Calculated properties

Q: What does r2SCAN meta-GGA give for CoCu₃Al₄ in P4/mmm?
A: The bulk modulus B0 is 147 GPa.

Task: estimate the r2SCAN meta-GGA result for Hf₃ZrN₄ in P6̄m2.
Answer: bulk modulus B0 268 GPa

Q: What does r2SCAN meta-GGA give for FeGa₄ in Im3̄m?
A: The bulk modulus B0 is 89 GPa.

Task: estimate the r2SCAN meta-GGA result for HoTiFe₈Co₃ in Imm2.
Answer: bulk modulus B0 153 GPa

Task: estimate the r2SCAN meta-GGA result for Ge₅Te₆ in R3̄.
Answer: bulk modulus B0 23 GPa

Task: estimate the r2SCAN meta-GGA result for BaAg₈Al₄ in I4/mmm.
Answer: bulk modulus B0 82 GPa

Q: What does r2SCAN meta-GGA give for Mg₃SeS₂ in P3̄m1?
A: The bulk modulus B0 is 75 GPa.

Task: estimate the r²SCAN+U result for MgZnNi₃O₈ in R3m.
Answer: bulk modulus B0 140 GPa

Task: estimate the r2SCAN meta-GGA result for HfTi2N2 in R-3m.
Answer: bulk modulus B0 219 GPa

Task: estimate the r2SCAN meta-GGA result for Rb₆KO in C2/c.
Answer: bulk modulus B0 4 GPa

Q: What does r²SCAN+U give for Al₃VO₆ in R3?
A: The bulk modulus B0 is 246 GPa.

Task: estimate the DFT (PBEsol) result for Sc7In3 in Immm.
Answer: bulk modulus B0 70 GPa

Q: What does r2SCAN meta-GGA give for Pd₃Ag₄ in R3̄m?
A: The bulk modulus B0 is 136 GPa.

Q: What does r2SCAN meta-GGA give for Tb2InGe2 in P4/mbm?
A: The bulk modulus B0 is 74 GPa.

Q: What does r2SCAN meta-GGA give for Cu₂In₂Se₃S in C2?
A: The bulk modulus B0 is 64 GPa.

Q: What does r²SCAN+rVV10 give for PbSnTe₂ in R3̄m?
A: The bulk modulus B0 is 46 GPa.

Q: What does r2SCAN meta-GGA give for Hf₄SiC₂ in Cmcm?
A: The bulk modulus B0 is 185 GPa.

Task: estimate the r²SCAN+U+rVV10 result for NaMn₅Br₁₂ in C2/m.
Answer: bulk modulus B0 20 GPa

Q: What does r2SCAN meta-GGA give for CaAs in P6̄2m?
A: The bulk modulus B0 is 50 GPa.

Q: What does r2SCAN meta-GGA give for rutile-type iridium dioxide?
A: The bulk modulus B0 is 299 GPa.

Task: estimate the DFT (PBEsol) result for YGe₂ in Cmmm.
Answer: bulk modulus B0 79 GPa

Q: What does r2SCAN meta-GGA give for PuIr₃B₂ in P6/mmm?
A: The bulk modulus B0 is 262 GPa.

Task: estimate the r2SCAN meta-GGA result for Zn₄V₂O₉ in P2₁.
Answer: bulk modulus B0 111 GPa

Q: What does r2SCAN meta-GGA give for La5Pb3P in P63/mcm?
A: The bulk modulus B0 is 53 GPa.

Q: What does r2SCAN meta-GGA give for FePd₂Pt₅ in P4/mmm?
A: The bulk modulus B0 is 232 GPa.

Q: What does r²SCAN+rVV10 give for CsCuS₃ in C2/c?
A: The bulk modulus B0 is 30 GPa.

Task: estimate the r²SCAN+rVV10 result for NaAsF6 in R-3.
Answer: bulk modulus B0 20 GPa

Task: estimate the r²SCAN+U result for CuNiMnO₄ in Imma.
Answer: bulk modulus B0 171 GPa

Task: estimate the r²SCAN+rVV10 result for CaB2O4 in Pbcn.
Answer: bulk modulus B0 88 GPa

Task: estimate the r2SCAN meta-GGA result for Bi₂MnScO₆ in P1̄.
Answer: bulk modulus B0 155 GPa

Task: estimate the r2SCAN meta-GGA result for Sc4TaN5 in C2/m.
Answer: bulk modulus B0 240 GPa

Q: What does r2SCAN meta-GGA give for Mn₂Pd₃ in I4/mmm?
A: The bulk modulus B0 is 147 GPa.